Calculated properties

Crystal, Symmetry, System, Functional, Remark, Result
Ge, #227, "Co_i at the 30° Shockley partial, Burgers vector 1/6⟨112⟩, line along ⟨110⟩, glide plane (111), core structure: glide set, with its core atoms paired along the line, one defect per 16.1 Å of line", r²SCAN, -, "distance from Co to its nearest atom (at the core, charge +1) 2.38 Å; Löwdin charge of Co (at the core, charge +1) 0.75 e; Hirshfeld moment of Co (at the core, charge +1) 1.65 μB; distance of its best site from the core's centre (charge +1) 1.3 Å; excess Voronoi volume of its best site in the clean core (charge +1) 3.9 %"
bare Mo(110) slab, -, "F atom (bonded to Si, and to Mo of the surface) of intact adsorbed SiF2, adsorption density 0.89 nm⁻²", RPBE ΔSCF on r²SCAN+rVV10 geometries, not checked against measurements, "core-level F 1s binding-energy shift (relative to F bonded to Si in gaseous SiF2, after adding the adsorbate-free surface's work function) -3.40 eV"
WN, #221, diffusion of interstitial Y, RPBE on r²SCAN geometries, not checked against measurements, migration barrier (in all three dimensions) 6.17 eV; solution energy at the highest saddle (against bulk Y) 6.86 eV
amorphous In-Ga oxide (In:Ga = 3:1), -, "O atom (bonded to 3 In and 1 Ga at 1.96 to 2.28 Å), defect-free, quenched sample 5", LAK on r²SCAN geometries, such values missed their lab check; a learned potential made the glass, quadrupole coupling C_Q of ¹⁷O -2.57 MHz
near-interfacial In_i defect in an a-HfO2/a-In3GaZn2O8 stack, -, "5.3 Å into the amorphous HfO2 from interface 1, bonded to 6 O at charge +3, bonded to 1 Hf + 4 O at charge +1", HSE06, one site in one model; one charge is only metastable; includes a wider rearrangement of the stack; the defect moves or rebonds away from this site; not converged with the cell's size; its depth differs with its charge; this method missed its lab check, transition level above valence band of amorphous HfO2 (+3/+1) 2.86 eV; transition level below conduction band of amorphous HfO2 (+3/+1) 2.69 eV
Ir(111) surface with a 1/4 ML (2×2) oxygen overlayer in fcc hollow sites, -, "C atom (bonded to O and Co; one of 2 alike) of intact adsorbed Co(CO)3(NO), adsorption density 0.98 nm⁻²", RPBE ΔSCF on r²SCAN+rVV10 geometries, "its lab check passed, but had no case like this; partly dissociated, with a bond stretched by over 18%; at best metastable, as a reacted form is lower", "core-level C 1s binding energy (from the Fermi level, calibrated to one measured line) 285.87 eV"
planar-constrained hexagonal h-GaN with 16.7% of the cations replaced by Cr, -, "fully relaxed, single Ga40Cr8N48 SQS", LDA, not checked against measurements, energy relative to the wurtzite phase 347.4 meV per formula unit
β-Ga2O3, -, "Rh substituting for Ga, Ga site with O coordination number 6 and average bond distance 2.00 Å, supercell moment 2 μB for charge +2, 1 μB for charge +1", HSE06, the host also self-traps holes; such energies were too low in their lab check, vertical photoionization energy (hole release from charge +2) 1.05 eV
PdSi, #62, "unsupported Ø 0.61 nm nanowire with [001] axial orientation, made, 12 atoms per unit cell, composition Pd6Si6", PBEsol on rescaled r²SCAN geometries, -, density of states at the Fermi level 0.625 states/(eV atom)
amorphous oxide of Ga and Zn in the atomic ratio 1:5, -, "O atom (bonded to 4 Zn; 3.41 Å from the defect) at interstitial H (charge +1; as a hydroxyl; nearest metals Zn at 2.4 Å, Zn at 2.4 Å, Zn at 2.5 Å, Zn at 2.6 Å and Zn at 2.8 Å)", LAK on r²SCAN geometries, "such values missed their lab check; a learned potential made the glass; includes a lasting rearrangement of the glass; the sign means little, as η is near 1", quadrupole coupling C_Q of ¹⁷O -2.04 MHz
an In dangling bond (backed by two P and one O) near the interface of Al2O3 on In-terminated InP(001), -, "0.5 Å into the InP from interface 1, the upper cation-terminated (001) face of InP against Al2O3, total charge 0, reaction: In-H → bare In + H in a nearby bond", r²SCAN + transition-state theory with a kT/h prefactor, one path at one site in one model; the bonds that change differ from those named; not checked against measurements, log10 of the zero-point-corrected forward rate per second (at 125 °C) -3.7; log10 of the zero-point-corrected forward rate per second (at 400 °C) 3.3; log10 of the zero-point-corrected reverse rate per second (at 125 °C) 7.2; log10 of the zero-point-corrected reverse rate per second (at 400 °C) 9.8
near-interface oxygen interstitial in HfO2/SiO2/strained Si0.5Ge0.5(001) (lattice-matched in plane to Si), -, "interface 1 (upper Si0.5Ge0.5(001) against SiO2) + 0.1 Å into a-SiO2, 2 Si bonds at charge 0, 2 Si bonds at charge -2", HSE06, one site in one model; one charge is only metastable; the defect moves or rebonds away from this site; not converged with the cell's size; this method missed its lab check, transition level above valence band of Si0.5Ge0.5 (0/-1) 1.87 eV; transition level below conduction band of Si0.5Ge0.5 (0/-1) -1.13 eV; transition level above valence band of amorphous SiO2 (0/-1) 6.35 eV; transition level below conduction band of amorphous SiO2 (0/-1) 1.12 eV; transition level above valence band of amorphous HfO2 (0/-1) 5.58 eV; transition level below conduction band of amorphous HfO2 (0/-1) -0.02 eV
vapor-phase oxidative addition (OA) step Ir(CH2CHCH2)(CO)2 + CH4 → IrH(CH2CHCH2)(CH3)(CO)2, -, -, ωB97X-D3(BJ), -, Hirshfeld charge on the Ir in the product 0.13 e
Q³ α-cristobalite SiO2(101) surface (4.9 SiOH nm⁻²), -, "band of the rock of CH3 bonded to C (mixed with the C-C stretch of CH3 bonded to C; the 3rd highest in wavenumber of 3 such; one mode per cell) at the reacting site after the step O-H* + SiMe3(NEt2) → O-SiMe2(NEt2)* + CH4, lateral cell size 1.6 nm²", PBEsol, such values missed their lab check in r2SCAN+rVV10; the product may have lower forms, harmonic wavenumber 1062 cm-1
bare Ru(0001), -, "band of the bend of CH bonded to two C (mixed with the bend of CH bonded to two C and Ru; one mode per cell) at the reacting site before the step C5H5* + H* → CpH (earlier: CpH dissociates at a bond to H), 1.0 nm² cell", rev-vdW-DF2, such values missed their lab check in r2SCAN+rVV10, harmonic wavenumber 862 cm-1
2H-AlN, -, "interstitial Ni, charge state +1, 1 unpaired electron, free-carrier scattering neglected, defect concentration 1 × 10²⁰ cm⁻³", HSE06 (partly with r²SCAN force constants) + T-matrix and Boltzmann transport, the same calculation in r2SCAN missed its lab check on dopants that give free carriers; the defect's scattering is probably a little low; leaves out scattering by the defect's spin or reorientation, mean phonon-defect scattering rate from the force-constant change alone (2 THz) 3.1 ns⁻¹; mean phonon-defect scattering rate from the force-constant change alone (3 THz) 26 ns⁻¹; mean phonon-defect scattering rate from the force-constant change alone (4 THz) 110 ns⁻¹; mean phonon-defect scattering rate from the force-constant change alone (6 THz) 89 ns⁻¹; mean phonon-defect scattering rate from the force-constant change alone (8 THz) 120 ns⁻¹; mean phonon-defect scattering rate from the force-constant change alone (12 THz) 140 ns⁻¹
Te on Si's site near the interface of pseudomorphic Si0.75Ge0.25 on Si(001), -, "Si side of interface 1, 2.0 Å in, site bound to 4 Si", r²SCAN, one site in one model; shallow levels aren't counted, stable charge with the Fermi level at the VBM of Si0.75Ge0.25 2 e; stable charge with the Fermi level at the CBM of Si0.75Ge0.25 0.00 e
clean Si(001)-2×1 at an in-plane strain of +3.0%, -, "neutral S atom on Si's site, 2.51 nm² slab cell", RPBE//r²SCAN+rVV10, "r2SCAN+rVV10 missed its lab check; a bare dimer is flat rather than buckled in some state; on this stretched face a flat dimer may be lower; the dopant has lost some of that site's bonds; the reference's carrier lies at the surface, so it depends on that one's depth", segregation energy from the ninth atomic layer to the top atomic layer (negative if favourable) -2.71 eV; segregation energy from the ninth atomic layer to the third atomic layer (under a dimer row) (negative if favourable) -1.14 eV
Pd in place of one Si atom 1.5 Å below the Si-terminated IrSi(011) surface, -, axes b < a < c, RPBE on rescaled rev-vdW-DF2 geometries, "the same calculation in rev-vdW-DF2 missed its lab check on pure metals; a whole plane shifted sideways, so it may depend on the slab's size", "substitution energy (Pd taken from solid Pd, Si returned to solid Si) 2.59 eV"
diamond cubic Si, Fd-3m, "Sn on Si's site next to interstitial C, net spin 0 μB at charge 0 and 1 μB at charge -1", HSE06, such energies were too low in their lab check, vertical photoionization energy (electron release from charge -1) 0.18 eV; vertical emission energy if radiative (hole capture at charge -1) 0.96 eV
polar orthorhombic (Pca21) HfO2 with La on 6.25% of the cation sites and Ta on 6.25% of the cation sites, -, "clamped to the polar phase's (001) plane at 0% biaxial strain, in its own lowest orientation, one quasi-random Hf28La2Ta2O64 cell", LDA, not checked against measurements, energy relative to the polar Pca21 film 0.0 meV per formula unit
atomic N adsorbed on Al/Cu-terminated θ-CuAl2(101), -, -, optB88-vdW//rev-vdW-DF2, the same calculation in rev-vdW-DF2 missed its lab check; the surface itself rearranges, formation energy (against NH3(g) and H2(g)) -0.65 eV
[Pb(C2H7NO)(OH)]+ (solvent: water), -, "distorted trigonal pyramidal, singlet, ligand bound by 1 alcohol OH and 1 amine N, protonated at coordinated alcohol O; ligand, in any protonation state: ethanolamine", B3LYP-D4/C-PCM with no outer waters, -, highest harmonic wavenumber 3788 cm-1
Ga dangling bond back-bonded to three N atoms near the interface of SiO2 on the polar faces of Al0.25Ga0.75N, -, "0.6 Å into the Al0.25Ga0.75N from interface 1, the metal face, (0001), of Al0.25Ga0.75N against SiO2, total charge 0, reaction: among the atoms of Ga• + NH3, a step that breaks Ga-N and N-H and forms Al-N and Ga-H", LC-ωPBE, one path at one site in one model; the molecule starts bonded to another atom; an end point may not be fully relaxed; the path dips below its start; not checked against measurements, reaction energy (final less initial state) 0.87 eV
bixbyite Dy2O3, -, "Ce substituting for Dy, 8a site, CN = 6 (O), d_avg = 2.28 Å", r²SCAN with HSE06 band edges, a charge may not be stable; not checked against measurements, lowest stable charge -1 e
low-density a-InGaZnO4 (ρ = 5.53 g/cm³), -, "Zn atom (neighbours O at 1.94, 1.95, 2.02 and 2.06 Å; nearest metal Ga at 3.03 Å; 3.72 Å from the defect) at an O vacancy holding one H (charge 0; as H on metal; the missing O was bonded to 4 In; nearest metals In at 2.2 Å, In at 2.3 Å, In at 2.6 Å, In at 2.7 Å and Ga at 3.6 Å)", HSE06 on r²SCAN geometries, not checked against measurements; a learned potential made the glass; the isotropic part lacks core polarization; this form is never the stable one in HSE06, isotropic ⁶⁷Zn hyperfine coupling 11.3 MHz; principal ⁶⁷Zn hyperfine value (smallest in size) 10.4 MHz; principal ⁶⁷Zn hyperfine value (middle in size) 10.7 MHz; principal ⁶⁷Zn hyperfine value (largest in size) 12.9 MHz
tetragonal GeO2, -, "Al substituting for Ge next to Si substituting for Ge, charge 0, spin 1/2, about Cs symmetry, nucleus: Ge with 6 O at 1.83 to 2.02 Å, 2.02 Å from the atom with the most spin", HSE06, the isotropic part lacks core polarization, isotropic ⁷³Ge hyperfine coupling a 5.98 MHz; axial ⁷³Ge hyperfine coupling b (A∥ = a + 2b) 0.27 MHz
gaseous Al(acac), -, name: (acetylacetonato)aluminium, binary-encounter-Bethe (BEB) theory on G0W0 levels//ωB97X-D3(BJ), not checked against measurements, "electron-impact ionization rate coefficient (Maxwellian electrons, kT = 2 eV) 1.3e-15 m³/s; electron-impact ionization rate coefficient (Maxwellian electrons, kT = 3 eV) 7e-15 m³/s; electron-impact ionization rate coefficient (Maxwellian electrons, kT = 5 eV) 3.3e-14 m³/s; electron-impact ionization rate coefficient (Maxwellian electrons, kT = 10 eV) 1.4e-13 m³/s"
wurtzite GaN, P63mc, "N on Ga's site, charge -2, spin 1, about C1 symmetry, nucleus: Ga with 4 N at 1.91 to 1.95 Å, 4.51 Å from the atom with the most spin", r²SCAN on HSE06 geometries, the state is in doubt; the ground state is unsure; the isotropic part lacks core polarization; in a test radical the isotropic part was over 25% off the all-electron value, isotropic ⁶⁹Ga hyperfine coupling a 8.99 MHz; axial ⁶⁹Ga hyperfine coupling b (A∥ = a + 2b) 0.80 MHz
pristine (001) facet of m-HfO2, -, "N atom (bonded to 3 Si) of intact adsorbed trisilylamine, adsorption density 0.95 nm⁻²", PBEsol ΔSCF on r²SCAN+rVV10 geometries, "not checked against measurements; the surface is metastable, as it has a lower form; at best metastable, as a reacted form is lower; a bond of the surface opens", core-level N 1s binding-energy shift (relative to N bonded to 3 Si in gaseous SiH3(NSi2H6)) -0.57 eV
In2O3, #206, "C-type structure, uniaxial tensile stress along [111]", r²SCAN, this method missed its lab check; earlier instabilities weren't tested, ideal tensile strength (first peak of the true stress) 14.8 GPa
a-In–Ga–Zn–O with cation ratio In:Ga:Zn = 2:1:2, -, "O atom (bonded to 1 In, 1 Ga and 2 Zn; 3.04 Å from the defect) at an O vacancy holding one H (charge +1; as H on metal; the missing O was bonded to 2 In and 1 Ga; nearest metals In at 2.0 Å, Ga at 2.0 Å, In at 2.1 Å, Ga at 3.2 Å and Zn at 3.6 Å)", LAK on r²SCAN geometries, "such values missed their lab check; a learned potential made the glass; includes a lasting rearrangement of the glass; the sign means little, as η is near 1", quadrupole coupling C_Q of ¹⁷O 2.07 MHz